Within rSCAN, a neutral native Ta interstitial in Ba1 Li2 O7 Ta2 (I4/mmm, no. 139) (24-atom supercell) is found to have a theoretical maximum bandgap in the neighbourhood of the Fermi energy of 2.471 eV and a theoretical E_LUMO − E_HOMO of 0.000 eV.